{"formula": "single Mo adatom on Al(111) with Si in a quarter of its top layer", "xc": "r2SCAN+rVV10", "remark": "the adatom is metastable, as it's lower once it enters or rearranges the surface; the added element's arrangement is assumed", "nearest-neighbour distance to Si at the preferred adsorption site [Å]": 2.31, "height h at the preferred adsorption site, above the top atom of the clean surface [Å]": 1.17, "magnitude of the Hirshfeld atomic spin population N↑ − N↓ of the adatom at the minimum-energy site [μB]": 0.97}
{"formula": "isolated Sb adatom on the clean p(2×2) buckled-dimer Si(100) surface", "xc": "r2SCAN+rVV10", "remark": "may depend on the cell and k-mesh", "d_min(adatom–Si) at the saddle point of the lowest-energy hopping path [Å]": 2.78, "Δz from the clean surface's topmost atom, at the saddle point of the hop with the lowest activation energy [Å]": 1.41, "QTAIM (Bader) charge at the saddle point of the lowest-barrier hop [e]": 0.20, "unsigned Hirshfeld spin moment of the adatom in the transition state for the easiest hop [μB]": 0.00}